{"compound": "α-AlF3, (11-20) surface", "system": "reaction Al* + 3 F* + SiCl4(g) → Al vacancy + AlF2Cl(g) + SiFCl3(g) at a top Al atom (originally bonded to 5 F), 1.39 nm² cell", "method": "RPBE//r²SCAN+rVV10", "remark": "r2SCAN+rVV10 missed its lab check on which materials etch", "net reaction energy per atom removed [eV]": 1.97}